DFT results

- Be/Sn co-substituted wurtzite GaN with cation-site fractions of 16.7% Be and 16.7% Sn, stress-free, one quasi-random Ga32Be8Sn8N48 cell, uniform polarization reversal through the layered hexagonal structure: r²SCAN (remark: the same calculation in r2SCAN+rVV10 missed its lab check; real films switch at far lower fields) intrinsic coercive field from the path's steepest slope (forward) 33.2 MV/cm, intrinsic coercive field from the path's steepest slope (backward) 32.7 MV/cm
- surface-fluorinated β-Ga2O3(010), 11.6 F nm⁻², reaction Ga* + 3 F* + 3 CH3OH(g) → Ga vacancy + Ga(OCH3)3(g) + 3 HF(g) at a top Ga atom (originally bonded to 3 F and 2 O), 1.37 nm² cell: HSE06-D3(BJ)//r²SCAN+rVV10 (remark: r2SCAN+rVV10 missed its lab check on which materials etch; the surface is metastable, as it has a lower form) overall reaction energy per atom removed 5.13 eV
- amorphous SiO2 surface with an OH density of 4.1 nm⁻², reaction O-H* + Ru(EtCp)(dmpd) → O-Ru(EtCp)* + Hdmpd (Ru(EtCp)(dmpd) = (2,4-dimethylpentadienyl)(ethylcyclopentadienyl)ruthenium) at a full inhibitor layer of butylphosphonic acid (bound by BuPO3H2 + OH* → PC4H10O3* + H2O; 3.4 per nm²), 1.45 nm² cell, gas at 10 Pa: transition-state theory on optB88-vdW//r²SCAN+rVV10 (remark: not checked against measurements; from a constrained structure, not a true saddle; one patch of a glass that a learned potential made; the final products' energy is unknown; the slab has a lower form; with estimated vibrations) log10 of the net rate per site in s⁻¹, ignoring competing reactions (150 °C) -29.3, log10 of the net rate per site in s⁻¹, ignoring competing reactions (250 °C) -24.0, log10 of the net rate per site in s⁻¹, ignoring competing reactions (350 °C) -20.4
- PbSe (Fm-3m), slip by 1/2[1-10] on (111): PBEsol on r²SCAN geometries (remark: not checked against measurements; the crystal is soft or unstable, so it depends on the cell's height) unstable stacking fault energy (relaxed only along the normal) 587 mJ/m²